According to PET-OMAD-S (machine-learned potential), a neutral Zn vacancy (9-fold site) in Zn₃Zr₂ [#127] (30-atom simulation cell, Zr-rich chemical potentials) has a defect formation energy of 1.05 eV.
According to HSE06, a neutral Hf vacancy (site 3 of 3) in VHf₃C₂As₂ [#156] (32-atom simulation cell, with respect to the elemental phases) (remark: doubtful: it includes the strain energy of another functional's geometry) has a defect formation energy of 5.45 eV.
According to WC, a neutral Ru vacancy in Ga₃Ru₂Mg₃ [#189] (24-atom simulation cell, with respect to the elemental phases) (remark: doubtful: it includes the strain energy of another functional's geometry) has a defect formation energy of 0.84 eV.
At the r²SCAN level, a neutral Pd vacancy in PdTe (palladium monotelluride) [#160] (30-atom simulation cell, Te-rich chemical potentials) shows a defect formation energy of 0.20 eV.